Formula  Space group  System  Functional  Result
CsInTe  P3m1  -  DFT (PBEsol)  elastic-constant Debye temperature TD 111.8 K
BaEuRu₂Ir₂Ge₄  C222, No. 21  -  MACE-MPA-0 (machine-learned potential)  V/N 20 Å^3/atom
BeCd4Se3Te2  Imm2  -  r2SCAN meta-GGA  enthalpy of formation -0.6 eV per atom
LaHf2Ni  P4/mmm  -  HISS+SOC  DOS within ~0.2 eV of EF 0.770 states/eV per atom
In₄GaP₄Sb  Imm2, No. 44  -  HSE06 hybrid DFT  calculated Eg^dir 0.752 eV
Hg₃ZnSTe₃  R3m, No. 160  biaxial ε∥ = -1.2%, (11-20) plane  r2SCAN meta-GGA  min. optical phonon freq. at Γ (imag. as negative) 13.99 1/cm
ZnLa₂  P4/mmm, No. 123  -  r²SCAN+D3(BJ)  enthalpy of formation -0.2 eV per atom
TaNb₂Hg₆In₃  Cmmm, No. 65  keeping the TaNb₂Au₆In₃ lattice  DFT (PBEsol)  DOS within ~0.4 eV of EF 0.632 states/eV per atom